Computed values

With r²SCAN on HSE06 geometries, we obtain for the Ca-Y pair (CaAl–YAl) in wurtzite aluminum nitride (space group P6_3mc, No. 186) (charge +1, spin 1, about Cs symmetry) a net spin on all the Al atoms of -0.01 electrons, a net spin on all the Ca atoms of 0.10 electrons, a net spin on all the N atoms of 1.91 electrons and a net spin on all the Y atoms of 0.00 electrons.